| crystal | case | functional | remark | result |
|---|---|---|---|---|
| an antiparallel bilayer of PtS2 sliding from AbC AcB to AbC BaC stacking | under a vertical pressure of 8 GPa, sites lettered from the bottom, anions in capitals | rev-vdW-DF2 | not checked against measurements; this method probably binds layers somewhat too strongly | sliding barrier 82.65 meV per unit cell; sliding barrier per area 7.587 meV/Å² |
| a parallel bilayer of GaSe-type AlSe on SnS2 sliding from AbC AbbA to AbC BccB stacking | sites lettered from the bottom, anions in capitals, strained to a common lattice | r2SCAN+rVV10 | not checked against measurements | sliding barrier (out of AbC BccB stacking) 14.91 meV per unit cell; sliding barrier per area (out of AbC BccB stacking) 1.259 meV/Å²; sliding barrier (out of AbC AbbA stacking) 13.66 meV per unit cell; peak interlayer shear stress (out of AbC BccB stacking) 291 MPa |
| WSSe bilayer sliding from AbA BcB to AbA CaC stacking, lower layer Se-W-S and upper layer S-W-Se from the bottom | out-of-plane pressure of 4 GPa, stacking labeled bottom to top, anions in uppercase | optB86b-vdW | not checked against measurements; sensitive to the choice of valence shells | sliding barrier 39.32 meV per unit cell; sliding barrier per area 4.348 meV/Å²; peak interlayer shear stress 1169 MPa |
| bilayer α-In2Se3-type In2S3 with both fourfold sides at the interface, sliding from AcBbA BcCaB to AcBbA CaAbC stacking | biaxial strain ε = +4%, site order: bottom to top, uppercase = anion | rev-vdW-DF2 | not checked against measurements; this method probably binds layers somewhat too strongly; a change to the β form may be easier than sliding | sliding barrier 27.98 meV per unit cell; sliding barrier per area 1.974 meV/Å² |
| parallel bilayer of CdI2-type ZnCl2 sliding from AbC AbC to AbC BcA stacking | stacking listed bottom to top, anions in uppercase | r2SCAN+rVV10 | not checked against measurements; rough, as the fitted sliding curve is poor | sliding barrier (out of AbC BcA stacking) 10.07 meV per unit cell; sliding barrier per area (out of AbC BcA stacking) 0.935 meV/Å²; sliding barrier (out of AbC AbC stacking) 9.64 meV per unit cell |